DFT results

Within LAK ΔSCF on r²SCAN geometries, an In atom (neighbours O at 2.07, 2.07, 2.13, 2.36 and 2.38 Å; nearest metal Ga at 2.96 Å) in non-crystalline InGaZnO4 formed by cooling at 270 kelvin per picosecond (defect-free quenched configuration #7) (remark: not checked against measurements; a learned potential made the glass) is found to have a core-level In 3d binding-energy shift (relative to its element's mean in the defect-free film) of 0.32 eV.
a vacuum-separated HfO2 (112) slab containing 3 cation planes and constructed from the tetragonal structure (space group P42/nmc) (pristine surface, fixed symmetry, indexed using lattice parameters 3.6, 3.6 and 5.2 Å) was studied in r²SCAN+rVV10 (remark: not checked against measurements; keeps its phase only while its symmetry is held), where its effective coordination number in cation layer 1 (counted from the surface, mean of both faces) equals 4.8 and its effective coordination number in cation layer 2 (counted from the surface, mean of both faces) equals 4.6.
Within r²SCAN ΔSCF on r²SCAN+rVV10 geometries, a surface C atom (bonded to 3 H, and to C of the adsorbate; 1.3 Å above the adsorbate-free surface's top heavy atom) beside reacted 3-hexyne (turned into C7H13 (with CH3 from the slab, on Si)) on amorphous SiO2 surface at a coverage of 4.1 Si-CH3 groups per nm² (areal coverage of 0.69 per square nanometer) (remark: its lab check passed, but had no case like this; one small patch, and a learned potential made the glass; other products may be lower) is found to have a core-level C 1s binding energy (from the vacuum level of the adsorbate-free surface, calibrated to one measured line) of 289.73 eV.
wurtzite ZnO with Li on 25% of the cation sites and B on 25% of the cation sites (stress-free, one quasi-random Zn24Li12B12O48 cell) was studied in r²SCAN+rVV10, where its effective coordination number of Zn equals 3.8, its mean bond length of Zn equals 1.957 Å, its effective coordination number of Li equals 3.7, its mean bond length of Li equals 1.947 Å, its effective coordination number of B equals 3.1 and its mean bond length of B equals 1.413 Å.
A gain peak (mostly the antisymmetric deformation of CH3 bonded to C) in the infrared difference spectrum (after less before, reacting groups only, field normal to the surface, 20 cm-1 line width) of the step EtSH → SEt* + H* (EtSH dissociates at a bond to H) on bare Mo(110) surface (slab model with a cell area of 1.1 nm²) was studied in r²SCAN+rVV10 (remark: not checked against measurements; the product may have lower forms), where its infrared intensity gained (per cell, as that of one line of the same height) equals 2.4 km/mol.
Within dielectric-dependent r²SCAN hybrid on r²SCAN geometries, the interstitial-type Frank partial dislocation in Al1 P1 (F-43m, no. 216) (b = 1/3⟨111⟩, line direction ⟨110⟩, stacking fault on (111), lowest-energy core structure found, dislocation dipole array with core separation 19 Å) (remark: the same calculation in HSE06 missed its lab check) is found to have a highest filled level above the bulk valence band (over both cores, with a bulk gap of 2.58 eV) of 1.21 eV and a lowest empty level above the bulk valence band (over both cores, with a bulk gap of 2.58 eV) of 2.06 eV.
Within rev-vdW-DF2, CCHC(C)O adsorbed on Ru(10-11) is found to have a net Bader charge on the adsorbate of -1.27 e, a work function change on adsorption (one adsorbate per 0.93 nm²) of 0.53 eV and a highest harmonic wavenumber of the adsorbate of 3039 cm-1.
C (Fd-3m, no. 227) (uniaxial deformation normal to the (100) planes, Poisson effect suppressed) was studied in DFT-PBEsol (remark: not checked against measurements; in r2SCAN an instability sets in before the peak), where its ideal strength in uniaxial strain (first peak of the true stress) equals 228.0 GPa and its engineering tensile strain at the peak stress equals 39 %.
Within r²SCAN+rVV10, Si(100)-p(2×2) + 3.4 HBr/nm², adsorbed on the bare buckled-dimer surface (in-plane supercell area: 1.18 nm2) (remark: from a provisional projection) is found to have a mean H-Si ICOHP (added H bonded to 1 Si) of -6.12 eV and a mean H-Si bond order ICOBI (added H bonded to 1 Si) of 0.94.
Within r²SCAN+rVV10, Ga-doped m-Hf0.5Zr0.5O2 (P21/c), 18.8 cat% Ga, with 4.69% compensating O vacancies (zero pressure, one Hf13Zr13Ga6O61 SQS) is found to have a mean Bader charge of Ga of 1.99 e, a mean Bader charge of Hf of 2.71 e, a mean Bader charge of Zr of 2.68 e and a mean Bader charge of O of -1.34 e.
The silicon self-interstitial in beta-Si3N4 (net spin moment: 1 μB for charge -1, 0 μB for charge -2) was studied in DFT-r2SCAN (remark: such values missed their lab check), where its emission width at 0 K (hole capture at charge -2) equals 0.52 eV.
the reaction BrF5(g) + e⁻ → BrF4(g) + F⁻(g) was studied in CCSD(T)//ωB97X-D3(BJ) (remark: not checked against measurements), where its thermochemical threshold energy at 0 K equals -0.82 eV.
Within r²SCAN molecular dynamics, the recoil ejection of Cu from the surface of bare Cu(110) surface (kick 25° from the outward normal at a random open azimuth to the Cu atom, which has 7 Cu-Cu bonds to the surface and is outermost, 0.72 nm² cell at 0 K, one trajectory after a recoil of 6.516 eV) is found to have a kinetic energy of the Cu along the normal (at 130.84 fs) of 0.73 eV and a kinetic energy of the Cu along the normal (at 167.59 fs) of 0.44 eV.
the gas-phase abstraction Ru(CH2CHCHCH2)(PhEt) + H → Ru(cyclo[C(CHCH3)CHCHCHCHCH])(CH2CHCHCH2) + H2 (PhEt: ethylbenzene) was studied in transition-state theory with Eckart tunneling on ωB97M-V//ωB97X-D3(BJ) (remark: not checked against measurements), where its log10 of the reaction probability per collision (100 °C, high-pressure limit) equals -5.1, its log10 of the reaction probability per collision (200 °C, high-pressure limit) equals -4.6, its log10 of the reaction probability per collision (300 °C, high-pressure limit) equals -4.2 and its log10 of the reaction probability per collision (400 °C, high-pressure limit) equals -3.9.
Germanium substituting for sulfur in molybdenite (MoS2) (P63/mmc, no. 194) (using elemental reference phases for the atomic chemical potentials) was studied in DFT-HSE06 (remark: not checked against measurements), where its formation energy with Fermi level in mid gap equals 2.91 eV, its most stable charge with Fermi level in mid gap equals -1 e, its formation energy with Fermi level at valence band top (charge 0) equals 3.42 eV, its formation energy with Fermi level at valence band top (charge -1) equals 3.63 eV and its formation energy with Fermi level at valence band top (charge -2) equals 4.65 eV.
the gas-phase dissociation SeO2Br2⁻ → SeOBr2⁻ + O was studied in ωB97M-V//ωB97X-D3(BJ) (remark: not checked against measurements), where its dissociation energy at 0 K equals 3.00 eV.
Within r²SCAN+rVV10, a surface O atom (bonded to Al, and to W of the adsorbate; 0.5 Å above the adsorbate-free surface's top heavy atom) beside the adsorbed product of the step O-H* + WF6 → O-WF5* + HF on hydroxyl-terminated α-Al2O3(0001) at a bridging OH coverage of 15.3 nm⁻² (areal coverage of 0.73 per square nanometer) (remark: the product may have lower forms) is found to have a bond length O-Al of 1.97 Å and a bond length O-W (to the adsorbate) of 1.78 Å.
Within r²SCAN+rVV10, the etch step (*Ge)2GeF2 → the surface without it + GeF2(g) (GeF2 leaving; once the site has reacted with 1 F2) on Si0.5Ge0.5(100)(2×1) with one F per dimer atom (in-plane supercell area: 1.22 nm2) (remark: this method missed its lab check on barriers; one random arrangement of the alloy) is found to have an activation barrier of 1.55 eV, a reverse barrier (from an intermediate) of 0.61 eV and an overall barrier (largest rise from any state to a later one, desorption included) of 2.25 eV.
Within harmonic transition-state theory on rev-vdW-DF2, the reaction Ru(chd)(CO)3* → Ru(chd)(CO)2* + CO* on Al-terminated RuAl(100) (chd: 1,3-cyclohexadiene) (remark: this method missed its lab check on barriers; an adsorbed state has a lower form, perhaps behind a barrier; DFT didn't follow the whole path) is found to have a log10 of the forward rate constant in s⁻¹ (200 °C) of 8.9, a log10 of the forward rate constant in s⁻¹ (300 °C) of 9.5 and a log10 of the forward rate constant in s⁻¹ (400 °C) of 9.8.
gaseous La(NH2)2 (name: diamidolanthanum) was studied in ωB97X-D3(BJ), where its La-N distance (center to ligand) equals 2.279 Å and its N-La-N angle equals 114 degrees.
Within LC-ωPBE-D3(BJ)/SMD//B3LYP-D4 with no outer waters, the aqueous conversion of [Co(C2H3N3)2(H2O)4]²⁺ (octahedral, quartet, ligand bound by 2 ring N, protonated at ring N ×2) to [Co(C2H3N3)2(H2O)3]²⁺ (trigonal bipyramidal, quartet, ligand bound by 2 ring N, protonated at ring N ×2) (balanced by liquid water; ligand, in any protonation state: 1,2,4-triazole) (remark: not checked against measurements) is found to have a standard Gibbs energy change at 25 °C of 15.7 kJ/mol.
Within optB88-vdW//rev-vdW-DF2, Me-amd* + CH3OH* → HMe-amd* + CH3O* on the Ir(111) surface (HMe-amd: N,N'-dimethylacetamidine, Me-amd: N,N'-dimethylacetamidinate) (remark: not checked against measurements) is found to have a reaction energy (each species adsorbed separately) of 0.38 eV.
Within transition-state theory on r²SCAN+rVV10, the reaction Hf(NMe2)4 → Hf(NMe2)3* + NMe2* (Hf(NMe2)4 = tetrakis(dimethylamido)hafnium) at a full inhibitor layer of acetylacetone (enol) (bound by Hacac → C5H7O2* + ½ H2; 2.7 per nm²) on bare W(110) surface (cell footprint 1.48 nm², gas pressure set to 10 Pa) (remark: not checked against measurements; an unconfirmed saddle; the inhibitors move aside, over an unknown barrier; the product can fall back, so it assumes a further step that takes 1 s; with estimated vibrations) is found to have a log10 of the net rate per site in s⁻¹, ignoring competing reactions (150 °C) of -21.2, a log10 of the net rate per site in s⁻¹, ignoring competing reactions (250 °C) of -18.6 and a log10 of the net rate per site in s⁻¹, ignoring competing reactions (350 °C) of -18.3.
A vacancy on the oxygen sublattice in Hf1 O4 Zr1 (Pc, no. 7) (0 charge state, polar o-phase, Hf and Zr ordered on alternate (001) planes, O site with O–Hf = 2.12–2.24 Å (×2) and O–Zr = 2.15–2.26 Å (×2)) was studied in DFT-r2SCAN (remark: such values missed their lab check), where its initial-state O 1s binding-energy shift from the perfect crystal (one atom 2.4 Å from the defect's centre) equals 0.19 eV, its initial-state O 1s binding-energy shift from the perfect crystal (mean over 2 atoms 2.5 Å from the defect's centre) equals 0.10 eV, its initial-state O 1s binding-energy shift from the perfect crystal (mean over 2 atoms 2.6 Å from the defect's centre) equals 0.07 eV, its initial-state O 1s binding-energy shift from the perfect crystal (mean over 2 atoms 2.8 Å from the defect's centre) equals 0.06 eV, its initial-state O 1s binding-energy shift from the perfect crystal (one atom 3.2 Å from the defect's centre) equals 0.02 eV and its initial-state O 1s binding-energy shift from the perfect crystal (one atom 3.4 Å from the defect's centre) equals -0.03 eV.